AlCuHg<sub>2</sub>S<sub>2</sub>Se<sub>2</sub> (Fmm2) by PBEsol+D3(BJ) -> highest zone-centre vibration of the computed cell 419.2 cm⁻¹, energy of mixing from CuHg2AlS4 and CuHg2AlSe4 in the I-42m structure 3.639 meV/atom
NTiZr (Cmmm) by PET-MAD-S 1.6 (machine-learned potential) -> highest zone-centre vibration of the computed cell 573.2 cm⁻¹, energy of mixing from Zr2N and Ti2N in the Pnnm structure 34.03 meV/atom
Cu<sub>3</sub>Mg<sub>2</sub>PtZn<sub>6</sub> (Imm2) by SevenNet-l3i5 (machine-learned potential) -> highest zone-centre vibration of the computed cell 276.9 cm⁻¹, energy of mixing from MgPt2Zn3 and MgCu2Zn3 in the P6/mmm structure -12.20 meV/atom
Rb3NaLiI5 (Imm2) by DFT-r2SCAN -> highest zone-centre vibration of the computed cell 270.1 cm⁻¹, energy of mixing from Rb3Li2I5 and Rb3Na2I5 in the Immm structure 5.510 meV/atom
Se<sub>6</sub>TiZr (Pm) by r2SCAN+D3(BJ) -> highest zone-centre vibration of the computed cell 331.6 cm⁻¹
LuNO<sub>2</sub>Ti (I2<sub>1</sub>2<sub>1</sub>2<sub>1</sub>) by r2SCAN+D3(BJ)-ATM -> highest zone-centre vibration of the computed cell 889.5 cm⁻¹
antiperovskite CSc<sub>3</sub>Sn by DFT-r2SCAN -> highest zone-centre vibration of the computed cell 531.2 cm⁻¹, Poisson's ratio (Hill average) 0.179, longitudinal speed of sound in a polycrystal 6.876 km/s, transverse speed of sound in a polycrystal 4.298 km/s, elastic Debye temperature 532.1 K
GePt<sub>3</sub>Si<sub>2</sub>Ti<sub>2</sub>Zr (Cm) by DFT-r2SCAN -> highest zone-centre vibration of the computed cell 352.7 cm⁻¹, energy of mixing from Ti3Pt3GeSi2 and Zr3Pt3GeSi2 in the Imm2 structure 11.81 meV/atom
As<sub>3</sub>Ba (P2<sub>1</sub>/c) by DFT-r2SCAN -> highest zone-centre vibration of the computed cell 261.6 cm⁻¹
Ag<sub>2</sub>BiIn<sub>4</sub>Ni<sub>2</sub>Sb<sub>3</sub> (C2) by DFT-PBEsol (remark: doubtful: the cells may differ in a second way, such as a distortion that only some of them made, so their differences needn't come from the stated change) -> highest zone-centre vibration of the computed cell 170.4 cm⁻¹
InGaSe2I2 (P1) by DFT (LDA) -> highest zone-centre vibration of the computed cell 259.6 cm⁻¹
BiNaS<sub>2</sub> (R-3m) by DFT-r2SCAN -> highest zone-centre vibration of the computed cell 257.5 cm⁻¹
InAuZrCl6 (P3m1) by SevenNet-l3i5 (machine-learned potential) (remark: doubtful: it relaxed to a cell whose proportions differ from the given one's by over 8%) -> highest zone-centre vibration of the computed cell 314.4 cm⁻¹, energy of mixing from In2ZrCl6 and Au2ZrCl6 in the P-3m1 structure -5.571 meV/atom
Ba2TeO (P4/mmm) by DFT-PBEsol -> highest zone-centre vibration of the computed cell 168.3 cm⁻¹
As<sub>3</sub>Ba<sub>2</sub>I<sub>3</sub>Ra<sub>4</sub> (P-1) by DFT-HSE06 -> highest zone-centre vibration of the computed cell 131.7 cm⁻¹, energy of mixing from Ra2AsI and Ba2AsI in the R-3m structure 2.400 meV/atom
GaLiSc<sub>2</sub> (I4/mmm) by PET-OMAD-S (machine-learned potential) -> highest zone-centre vibration of the computed cell 358.2 cm⁻¹